{"compound": "KBr₃", "space_group": "No. 166", "method": "DFT (r2SCAN)", "volume [Å³/atom]": 47}